Simulation summary

CdHfO3 (cadmium hafnate) in C2/m, (001) surface plane, 7.1 Å thin film | SevenNet-l3i5 (machine-learned potential) | surface energy σ: 0.8 J m⁻²
AlVC2 in P63mc, (11-20) surface plane, 6.6 Å thin film | revPBE (remark: doubtful: it includes the strain energy of another functional's geometry) | surface energy σ: 1.9 J m⁻²
antifluorite Li2S in Fm-3m, (110) surface, 10.1 Å film | WC (remark: doubtful: it includes the strain energy of another functional's geometry) | surface energy σ: 0.6 J m⁻²
YSn3 in Pm-3m, (111) surface plane, 13.3 Å thin film | optB86b-vdW | surface energy σ: 0.6 J m⁻²
B3 magnesium selenide, (110) surface plane, 12.6 Å thin film | SevenNet-0+D3(BJ) (machine-learned potential) | surface energy σ: 0.7 J m⁻²
rock-salt zirconium mononitride in Fm-3m, (001) surface plane, 11.4 Å thin film | DFT (PBE) (remark: doubtful: it includes the strain energy of another functional's geometry) | surface energy σ: 1.3 J m⁻²
MnFe in Pm-3m, (110) surface plane, 5.9 Å thin film | DFT-LDA | surface energy σ: 3.6 J m⁻²
ordered Hg0.5Zn0.5Se in P3m1, (11-20) surface plane, 6.2 Å thin film | PET-MAD-S 1.6 (machine-learned potential) | surface energy σ: 0.3 J m⁻²
LiNbO3-type lithium osmate, (11-20) surface plane, 5.0 Å thin film | SevenNet-0 (machine-learned potential) | surface energy σ: 0.9 J m⁻²
IrPtGe2 in Pmn21, (100) surface plane, 3.6 Å thin film | MACE-MPA-0 (machine-learned potential) | surface energy σ: 0.9 J m⁻²
ordered Mg0.5Zn0.5O in P4/mmm, (110) surface plane, 8.5 Å thin film | rigid-ion Morse (force field) | surface energy σ: 1.1 J m⁻²
HfPdAl in F-43m, (110) surface plane, 8.7 Å thin film | DFT (PBEsol) | surface energy σ: 1.7 J m⁻²
CuAl2-type Zr2Ni, (101) surface plane, 8.2 Å thin film | MACE-MPA-0 (machine-learned potential) | surface energy σ: 1.7 J m⁻²
Lu4IrCuZn2 in R-3m, (10-10) surface plane, 6.9 Å thin film | DFT (r2SCAN) | surface energy σ: 1.5 J m⁻²
TaB (tantalum monoboride) in Fm-3m, (110) surface plane, 11.4 Å thin film | DFT (PBE) | surface energy σ: 4.1 J m⁻²
ordered Mg0.25Zn0.75O in R3m, (11-20) surface plane, 4.8 Å thin film | DFT (PBEsol) | surface energy σ: 1.2 J m⁻²
zinc-blende boron nitride, (110) surface plane, 5.1 Å thin film | DFT (PBE) | surface energy σ: 2.7 J m⁻²
wurtzite cadmium(II) oxide, (10-10) surface plane, 15.7 Å thin film | PBE+D3(BJ) (remark: doubtful: it includes the strain energy of another functional's geometry) | surface energy σ: 1.1 J m⁻² [lab value: CdO (Fm-3m): mean surface energy 0.5 J/m² (rough surface enthalpy from heat of dissolution of powder, heat of solution calorimetry)]
AuAl in P21/m, (100) surface, 12.8 Å film | DFT (PBE) | surface energy σ: 1.1 J m⁻²
pyrite-type platinum diantimonide in Pa-3, (001) surface plane, 12.9 Å thin film | DFT (PBEsol) | surface energy σ: 0.9 J m⁻²
YAl2N3 in Cmc21, (110) surface plane, 10.0 Å thin film | rev-vdW-DF2 (remark: doubtful: it includes the strain energy of another functional's geometry) | surface energy σ: 1.9 J m⁻²
Ga2BAs3 in P3m1, (11-20) surface plane, 5.8 Å thin film | PET-OMat-S+D3(BJ) (machine-learned potential) | surface energy σ: 0.7 J m⁻²
TiNbGe2Si2 in C2, (100) surface, 8.6 Å film | DFT (PBEsol) (remark: doubtful: it includes the strain energy of another functional's geometry) | surface energy σ: 1.9 J m⁻²
C40 NbSi2 in P6422, (0001) surface, 17.5 Å film | DFT-LDA (remark: doubtful: it includes the strain energy of another functional's geometry) | surface energy σ: 2.6 J m⁻²